Within optB88-vdW on rev-vdW-DF2 geometries, an ordered monolayer of the phosphonic acid C12H27O3P (R-PO(OH)2 → RPO3* + H2, R = dodecyl) on clean Mo(110) (remark: this kind of calculation missed its lab check) is found to have a SAM packing density with the lowest energy per adsorbate (3.58 vs 4.09 vs 4.77) of 3.58 molecules/nm².